Within PBEsol, SnIrF6 (R-3) (remark: doubtful) is found to have a lattice constant a of 5.278 Å and a mean distance from the Sn site to its 6 nearest neighbours of 2.317 Å. Within r2SCAN, BaCu (P63/mmc) is found to have a lattice constant a of 4.461 Å, a lattice constant c of 16.56 Å, a density of 4.675 g/cm³, a mean distance to the nearest neighbour of 2.939 Å and a mean distance from Cu to its 3 nearest neighbours of 2.576 Å. Experimentally, it has a = 4.499, c = 16.25 Å. La2PtAl3 (R-3m) was studied in r2SCAN, where its lattice constant a equals 5.673 Å, its lattice constant c equals 13.67 Å, its density equals 7.244 g/cm³ and its mean distance to the nearest neighbour equals 2.967 Å. Within r2SCAN, Rb2ZrClI3Br2 (Cm) (+3% strain applied along the [001] axis) is found to have a lattice constant a of 10.77 Å, a lattice constant b of 11.55 Å, a lattice constant c of 7.926 Å, a density of 3.890 g/cm³, a mean distance to the nearest neighbour of 2.868 Å and a shortest distance from Zr to its first shell of neighbours of 2.457 Å. AlGaSe5 (I-4) (at 2 GPa) was studied in r2SCAN, where its lattice constant a equals 7.199 Å, its lattice constant c equals 6.366 Å, its density equals 4.948 g/cm³, its mean distance to the nearest neighbour equals 2.445 Å, its shortest distance from Al to its first shell of neighbours equals 2.408 Å and its longest distance from Al to its first shell of neighbours equals 2.408 Å. SnSi2Ge3 (I-4m2) (+1% strain applied along the [001] axis) was studied in r2SCAN, where its lattice constant a equals 4.037 Å, its lattice constant c equals 17.42 Å, its density equals 4.595 g/cm³, its mean distance to the nearest neighbour equals 2.458 Å, its shortest distance from Ge to its first shell of neighbours equals 2.427 Å and its longest distance from Ge to its first shell of neighbours equals 2.600 Å. Within r2SCAN, ZrScRh10 (C2/m) is found to have a lattice constant a of 7.722 Å, a lattice constant b of 7.711 Å, a lattice constant c of 6.202 Å, a density of 11.03 g/cm³, a mean distance to the nearest neighbour of 2.690 Å and a β of the conventional cell of 108.1 °. TaAu5 (C2/m) was studied in r2SCAN, where its lattice constant a equals 12.31 Å, its lattice constant b equals 2.875 Å, its lattice constant c equals 6.180 Å, its density equals 18.31 g/cm³, its mean distance to the nearest neighbour equals 2.842 Å and its β of the conventional cell equals 104.9 °. Within r2SCAN, hafnia (Pca21) (-2% (001) biaxial strain) is found to have a lattice constant a of 5.142 Å, a lattice constant b of 4.930 Å, a lattice constant c of 5.125 Å, a density of 10.76 g/cm³, a mean distance to the nearest neighbour of 2.044 Å and a shortest distance from Hf to its first shell of neighbours of 2.013 Å. When unstrained HfO2 (phase not stated) is measured, the density is 10.108 g/cm³ (X-ray diffraction). Within r2SCAN, copper(I) nitride (P6322) is found to have a lattice constant a of 4.761 Å, a lattice constant c of 4.408 Å, a density of 7.856 g/cm³ and a mean distance to the nearest neighbour of 1.974 Å. In experiments on Cu3N (cubic, Pm-3m), the density is 6.12 g/cm³ (calculated (X-ray) density). Within r2SCAN, Ta2O5 (Pmmn) (-1.6% biaxial strain in the (100) plane) is found to have a lattice constant a of 3.883 Å, a lattice constant b of 12.79 Å, a lattice constant c of 3.814 Å, a density of 7.743 g/cm³, a mean distance to the nearest neighbour of 1.923 Å and a shortest distance from O to its first shell of neighbours of 1.886 Å. As measured, unstrained Ta2O5 (rhombic) has a density of 8.2 g/cm³. Within r2SCAN, PdCu4Sb (F-43m) (at 8 GPa) is found to have a lattice constant a of 6.800 Å, a density of 10.19 g/cm³, a mean distance to the nearest neighbour of 2.537 Å, a shortest distance from Cu to its first shell of neighbours of 2.395 Å, a longest distance from Cu to its first shell of neighbours of 2.413 Å and a change in volume of -4.958 %. Within r2SCAN, KBeP (P-6m2) is found to have a lattice constant a of 3.735 Å, a lattice constant c of 5.162 Å, a density of 2.106 g/cm³ and a mean distance to the nearest neighbour of 2.559 Å. Within PBEsol, Rb2NaInF6 (I4/m) is found to have a lattice constant a of 6.136 Å, a lattice constant c of 8.700 Å, a density of 4.287 g/cm³, a mean distance to the nearest neighbour of 2.279 Å, a shortest distance from In to its first shell of neighbours of 2.080 Å and a longest distance from In to its first shell of neighbours of 2.081 Å. ZrRu2Si (Fm-3m) (at 1.5 GPa) was studied in r2SCAN, where its lattice constant a equals 6.167 Å, its density equals 9.101 g/cm³, its mean distance to the nearest neighbour equals 2.671 Å, its shortest distance from Ru to its first shell of neighbours equals 2.671 Å, its longest distance from Ru to its first shell of neighbours equals 2.671 Å and its change in volume equals -0.620 %. InGa2AlN2As2 (Pm) (at 2 GPa) was studied in r2SCAN, where its lattice constant a equals 6.350 Å, its lattice constant b equals 3.542 Å, its lattice constant c equals 6.360 Å, its density equals 5.608 g/cm³, its mean distance to the nearest neighbour equals 2.120 Å and its shortest distance from As to its first shell of neighbours equals 2.331 Å. GaAl3As4 (P3m1) was studied in r2SCAN, where its lattice constant a equals 4.003 Å, its lattice constant c equals 13.18 Å, its density equals 4.089 g/cm³ and its mean distance to the nearest neighbour equals 2.455 Å. Within r2SCAN, In2GaP2As (I-4m2) (+1.5% (001) biaxial strain) is found to have a lattice constant a of 4.166 Å, a lattice constant c of 17.29 Å, a density of 4.827 g/cm³, a mean distance to the nearest neighbour of 2.505 Å, a shortest distance from P to its first shell of neighbours of 2.433 Å and a longest distance from P to its first shell of neighbours of 2.560 Å. CaIn3Al (I4mm) (at 2 GPa) was studied in r2SCAN, where its lattice constant a equals 4.657 Å, its lattice constant c equals 11.62 Å, its density equals 5.424 g/cm³, its mean distance to the nearest neighbour equals 2.840 Å and its mean distance from the In site to its first shell of neighbours equals 2.838 Å. Sr5CaO6 (C2/m) was studied in r2SCAN, where its lattice constant a equals 6.251 Å, its lattice constant b equals 10.83 Å, its lattice constant c equals 6.246 Å, its density equals 4.785 g/cm³, its mean distance to the nearest neighbour equals 2.510 Å and its β of the conventional cell equals 109.5 °. Sc2NbVO7 (Cm) was studied in r2SCAN, where its lattice constant a equals 6.398 Å, its lattice constant b equals 8.923 Å, its lattice constant c equals 5.274 Å, its density equals 3.873 g/cm³, its mean distance to the nearest neighbour equals 1.904 Å and its β of the conventional cell equals 100.0 °. NbMoN (P4/nmm) (-2% biaxial strain in the (001) plane) was studied in r2SCAN, where its lattice constant a equals 3.029 Å, its lattice constant c equals 7.906 Å, its density equals 9.288 g/cm³, its mean distance to the nearest neighbour equals 2.166 Å, its shortest distance from N to its first shell of neighbours equals 2.162 Å and its longest distance from N to its first shell of neighbours equals 2.303 Å. Experimentally, unstrained NbMoN (P4/nmm) has a = 3.095, c = 7.799 Å. ScAlGe (P21/m) was studied in r2SCAN, where its lattice constant a equals 3.917 Å, its lattice constant b equals 5.521 Å, its lattice constant c equals 5.331 Å, its density equals 4.476 g/cm³, its mean distance to the nearest neighbour equals 2.692 Å and its mean distance from Sc to its 9 nearest neighbours equals 2.931 Å. YZn2Ga2 (I4/mmm) (at 4.5 GPa) was studied in r2SCAN, where its lattice constant a equals 4.021 Å, its lattice constant c equals 10.58 Å, its density equals 6.974 g/cm³, its mean distance to the nearest neighbour equals 2.544 Å, its shortest distance from Ga to its first shell of neighbours equals 2.497 Å and its longest distance from Ga to its first shell of neighbours equals 2.497 Å.